| compound | symmetry | case | observed | functional | remark | result |
|---|---|---|---|---|---|---|
| WNi2Al | Fm-3m | - | - | PBEsol | - | heat of formation -0.2 eV per atom |
| MgHgO2 | P3m1 | - | - | PET-OMat-S (machine-learned potential) | without LO-TO splitting | highest optical phonon frequency at Γ 567 cm⁻¹ |
| trirutile Cr2TeO6 | - | - | - | r2SCAN | not the ground state | net spin moment 0.7 μB per atom |
| PtAl | R-3m | - | - | PBEsol | - | mean atomic volume 15 Å³/atom |
| Ti3TaCo8 | R3m | - | - | EAM (force field) | without LO-TO splitting | highest optical phonon frequency at Γ 418 cm⁻¹ |
| GaB3N2Sb2 | P3m1 | - | - | PBEsol | - | calculated bandgap 0.0 eV |
| CdPSe3 | R-3 | - | - | r²SCAN+D3(BJ) | - | mean atomic volume 25 Å³/atom |
| PbGe | R-3m | - | - | r2SCAN | - | mean density of states in a window of roughly ±0.2 eV centred on EF 0.437 states/eV per atom; average Fermi velocity 10.14 10⁵ m/s |
| PbSnO2 | - | 2D sheet | - | PBE | - | lattice parameter along the a axis 3.941 angstrom; mean nearest-neighbour (NN) spacing 2.291 angstrom; distance between the outermost atomic planes 2.388 angstrom; shortest Sn–neighbor distance in the first coordination shell 2.278 angstrom; longest Sn bond length in the first coordination shell 2.278 angstrom |
| Fe4N | P-43m | - | Fe4N (Pm-3m): saturation moment per atom 1.77 μB | PBE | - | net spin moment 1.8 μB per atom |
| SrPbTi2O6 | I-42m | - | - | SevenNet-l3i5 (machine-learned potential) | - | heat of formation -2.7 eV per atom |
| Pb2Cd2SnS5 | R3m | - | - | r2SCAN | - | electron effective mass m* 0.22 m_e |